Simulation summary

rev-vdW-DF2 predicts that SnMgO2 (Imma) (+2% biaxial strain in the (001) plane) has a longest O–neighbour distance in the first coordination sphere of 2.251 angstrom and a strain perpendicular to the (001) plane of -2.583 %.
DFT (PBEsol) gives monoclinic Ta3NbO10 (Pm, No. 6) (-3.6% biaxial strain in the (001) plane) a longest O–neighbour distance in the first coordination sphere of 2.159 angstrom.
DFT (PBEsol) predicts that brookite (titanium(IV) oxide) (+1% biaxial strain in the (001) plane) has a longest O–neighbour distance in the first coordination sphere of 2.057 angstrom.
r2SCAN meta-GGA gives orthorhombic NaLaZr2O6 (Pmma, No. 51) a longest O–neighbour distance in the first coordination sphere of 2.347 angstrom.
DFT (PBEsol) predicts that monoclinic La5YO9 (Cm, No. 8) (-1.2% biaxial strain in the (010) plane) has a longest O–neighbour distance in the first coordination sphere of 3.159 angstrom and a strain perpendicular to the (010) plane of 1.210 %.
DFT (PBE) predicts that orthorhombic GeSi2O6 (C222, No. 21) has a longest O–neighbour distance in the first coordination sphere of 1.759 angstrom.
r2SCAN meta-GGA predicts that IrMoO5 (Pmma) (+2.4% shear strain between [001] and [010]) has a longest O–neighbour distance in the first coordination sphere of 2.337 angstrom.
DFT (PBEsol) predicts that SrPbSiGeO6 (Pmmm) (+3% biaxial strain in the (001) plane) has a longest O–neighbour distance in the first coordination sphere of 1.948 angstrom and a strain perpendicular to the (001) plane of -1.286 %.
DFT (PBE) predicts that orthorhombic HfTi2VO8 (Pmmm, No. 47) has a longest O–neighbour distance in the first coordination sphere of 2.072 angstrom.
DFT (PBEsol) gives SiO2 (Cc) (at 4 GPa) a longest O–neighbour distance in the first coordination sphere of 1.629 angstrom and a ΔV/V of -15.35 %.
DFT (PBE) gives orthorhombic ScSn2BiO6 (Imm2, No. 44) (-1.5% biaxial strain in the (001) plane) a longest O–neighbour distance in the first coordination sphere of 2.213 angstrom and a strain perpendicular to the (001) plane of 1.930 %.
DFT (PBEsol) gives YScAl2O6 (P21/c) (at 5 GPa) a longest O–neighbour distance in the first coordination sphere of 1.865 angstrom and a ΔV/V of -3.187 %.
DFT (PBEsol) gives orthorhombic SnGeSi2O8 (Pmmm, No. 47) (+2.4% uniaxial strain along [010]) a longest O–neighbour distance in the first coordination sphere of 2.237 angstrom and a mean ε_trans of -0.176 %.
DFT (PBEsol) predicts that monoclinic HfZr2TiO8 (P2, No. 3) (at 6 GPa) has a longest O–neighbour distance in the first coordination sphere of 2.138 angstrom and a ΔV/V of -3.045 %.
DFT (PBE) predicts that monoclinic Ga4SnO8 (C2/m, No. 12) (+1.5% biaxial strain in the (100) plane) has a longest O–neighbour distance in the first coordination sphere of 2.139 angstrom and a strain perpendicular to the (100) plane of -1.771 %.
PBE+D3(BJ) gives orthorhombic aluminum chloride oxide (Pmmn, No. 59) (-2% uniaxial strain along [100]) a longest O–neighbour distance in the first coordination sphere of 1.972 angstrom and a mean ε_trans of 0.475 %.
DFT-LDA predicts that BaTiO3 (Amm2) (+3% biaxial strain in the (001) plane) has a longest O–neighbour distance in the first coordination sphere of 2.142 angstrom and a strain perpendicular to the (001) plane of -1.385 %.
DFT (PBEsol) predicts that monoclinic InGa2AlO6 (Cm, No. 8) (+1.5% biaxial strain in the (010) plane) has a longest O–neighbour distance in the first coordination sphere of 2.160 angstrom and a strain perpendicular to the (010) plane of -0.867 %.
PBE+D3(BJ) gives orthorhombic MgZnO2 (Pmma, No. 51) (-2% biaxial strain in the (100) plane) a longest O–neighbour distance in the first coordination sphere of 2.200 angstrom and a strain perpendicular to the (100) plane of 1.915 %.
DFT (PBE) predicts that monoclinic zinc tin trioxide (C2/m, No. 12) (+1.5% uniaxial strain along [001]) has a longest O–neighbour distance in the first coordination sphere of 2.227 angstrom and a mean ε_trans of -0.442 %.
DFT (PBE) predicts that orthorhombic Ti3N2O3 (Cmc21, No. 36) (+0.8% biaxial strain in the (001) plane) has a longest O–neighbour distance in the first coordination sphere of 2.210 angstrom and a strain perpendicular to the (001) plane of -0.609 %.
rev-vdW-DF2 predicts that CuGaO2 (Cmc21) (-1.5% biaxial strain in the (001) plane) has a longest O–neighbour distance in the first coordination sphere of 2.149 angstrom and a strain perpendicular to the (001) plane of 2.211 %.
DFT-LDA predicts that triclinic CuFeV4O12 (P-1, No. 2) (-1% uniaxial strain along [100]) has a longest O–neighbour distance in the first coordination sphere of 2.007 angstrom and a mean ε_trans of -0.698 %.
DFT (PBE) gives orthorhombic GeSiO4 (Cmmm, No. 65) (+0.5% uniaxial strain along [100]) a longest O–neighbour distance in the first coordination sphere of 1.958 angstrom and a mean ε_trans of -0.055 %.